Simulation summary

WMoN2 (space group P6_3/mmc) was studied in PBEsol, where its density of states within about 0.4 eV of the Fermi level equals 0.372 states/eV per atom.
TaWGe2Si2 (space group Amm2) was studied in PBEsol, where its density of states within about 0.4 eV of the Fermi level equals 0.272 states/eV per atom.
Within WC, KAu4SnGe (space group Ima2) is found to have a density of states within about 0.4 eV of the Fermi level of 0.324 states/eV per atom.
Experiment gives Mn3AlC (Pm-3m) an ordered moment of 1.25 μB (perovskite type, for Mn). Mn3AlC (space group Pm-3m) was studied in r2SCAN, where its density of states within about 0.4 eV of the Fermi level equals 0.727 states/eV per atom, its spin polarisation near the Fermi level equals -37.04 % and its largest spin moment on one atom equals 2.259 μB.
Sc substituting for Ba (site 1 of 2) in Ba3ZrRu2O9 (space group P63/mmc) (1 in 6) was studied in PBE, where its density of states within about 0.4 eV of the Fermi level equals 0.401 states/eV per atom, its spin polarisation near the Fermi level equals -25.51 %, its net spin moment of the cell equals 2.821 μB and its largest spin moment on one atom equals 0.688 μB.
HfZr2N3 (space group P-3m1) was studied in PW91, where its density of states within about 0.4 eV of the Fermi level equals 0.327 states/eV per atom.
Within PBE, Pt2ZnAg (space group P4/mmm) is found to have a density of states within about 0.4 eV of the Fermi level of 0.447 states/eV per atom.
Cd_Ga (4-fold site) in Ga2Al2N3As (space group P3m1) (1 in 8) was studied in r2SCAN, where its density of states within about 0.4 eV of the Fermi level equals 0.071 states/eV per atom.
Ta4C3 (space group R3m) was studied in PBEsol, where its density of states within about 0.4 eV of the Fermi level equals 0.305 states/eV per atom.
Within optB88-vdW, a neutral Cu-on-Ag antisite in Ta2AgCu3 (space group P3m1) (24-atom cell) is found to have a density of states within about 0.4 eV of the Fermi level of 0.570 states/eV per atom.
Within PBEsol, S substituting for N in Sc3NTe3 (space group P-62m) (1 in 4) is found to have a density of states within about 0.4 eV of the Fermi level of 0.266 states/eV per atom.
Within PBE+D3(BJ), neutral V_Zn in BaMg2Zn2Si3 (space group P-4m2) (32-atom cell) is found to have a density of states within about 0.4 eV of the Fermi level of 0.235 states/eV per atom.
Co3Pt2Ni3 (space group P-4m2) (under +0.8% of biaxial strain in the (001) plane) was studied in PBEsol, where its density of states within about 0.4 eV of the Fermi level equals 1.217 states/eV per atom, its spin polarisation near the Fermi level equals -51.88 % and its largest spin moment on one atom equals 1.767 μB.
NbMoWReS8 (space group Pmm2) was studied in r2SCAN+D3(BJ), where its density of states within about 0.4 eV of the Fermi level equals 0.360 states/eV per atom and its energy of mixing from NbW2ReS8 and NbMo2ReS8 in the Pmm2 structure equals -0.520 meV/atom.
Within PBE, a neutral Zr interstitial in HfZr3Au6In6 (space group Fmm2) (32-atom cell) is found to have a density of states within about 0.4 eV of the Fermi level of 0.584 states/eV per atom.
Bi substituting for Se (site 2 of 3) in NbWSSe3 (space group P3m1) (16.7% Bi) was studied in GFN1-xTB (tight binding), where its density of states within about 0.4 eV of the Fermi level equals 0.610 states/eV per atom.
A neutral H interstitial in Nb2CAs MAX phase (space group P63/mmc) (32-atom cell) was studied in r2SCAN, where its density of states within about 0.4 eV of the Fermi level equals 0.334 states/eV per atom.
V substituting for Zr in ZrTi3N4 (space group Cmmm) (1 in 4) was studied in r2SCAN, where its density of states within about 0.4 eV of the Fermi level equals 0.398 states/eV per atom, its spin polarisation near the Fermi level equals -3.35 %, its net spin moment of the cell equals 1.01 μB and its largest spin moment on one atom equals 1.446 μB.
Neutral La_Au in LaAu2Si2 (space group I4/mmm) (25-atom cell) was studied in PBE, where its density of states within about 0.4 eV of the Fermi level equals 0.338 states/eV per atom.
Pt2Ni2Pd (space group Cm) was studied in rSCAN, where its density of states within about 0.4 eV of the Fermi level equals 1.058 states/eV per atom, its spin polarisation near the Fermi level equals -58.02 % and its largest spin moment on one atom equals 0.912 μB.
Within PBEsol, Zr_Ti (site 1 of 3) in Ti5CN4 (space group R-3m) (6.67% Zr) is found to have a density of states within about 0.4 eV of the Fermi level of 0.367 states/eV per atom.
Within PBEsol, W2MoGeSi5 (space group Fmm2) is found to have a density of states within about 0.4 eV of the Fermi level of 0.135 states/eV per atom.
Within PBEsol, Rh6B2Sn5 (space group P-62m) is found to have a density of states within about 0.4 eV of the Fermi level of 0.309 states/eV per atom.
Zr_Ti (next to 4 Mo, 6 Si and 2 Ti) in Ti2WMoSi4 (space group Pmm2) (1 in 8) was studied in PBEsol, where its density of states within about 0.4 eV of the Fermi level equals 0.455 states/eV per atom.
TaNbC2 (space group P3m1) was studied in PBE, where its density of states within about 0.4 eV of the Fermi level equals 0.762 states/eV per atom.
Br_Te in ZrTe2 (space group P-3m1) (under -0.75% of biaxial strain in the (0001) plane, 25% Br) was studied in PBEsol, where its density of states within about 0.4 eV of the Fermi level equals 0.479 states/eV per atom.
Neutral S_Se (site 1 of 3) in TaMoSSe3 (space group P3m1) (24-atom cell) was studied in PBE (remark: doubtful), where its density of states within about 0.4 eV of the Fermi level equals 0.351 states/eV per atom.
Within vdW-DF, neutral V_Tl (next to 1 Al, 9 Mg and 2 Tl) in Mg17Tl6Al6 (space group C2) (29-atom cell) is found to have a density of states within about 0.4 eV of the Fermi level of 0.364 states/eV per atom.
SnGe5Si2 (space group R3m) was studied in r2SCAN, where its density of states within about 0.4 eV of the Fermi level equals 0.030 states/eV per atom.
Hf2S3Se (space group P3m1) was studied in r2SCAN+rVV10 (remark: doubtful), where its density of states within about 0.4 eV of the Fermi level equals 0.110 states/eV per atom.
WPt2 (space group Immm) was studied in optB88-vdW, where its density of states within about 0.4 eV of the Fermi level equals 0.510 states/eV per atom.
Within rev-vdW-DF2, N_Ge (next to 3 Ge and 1 Sn) in Sn4SiGe5 (space group R3m) (6.67% N) is found to have a density of states within about 0.4 eV of the Fermi level of 0.224 states/eV per atom.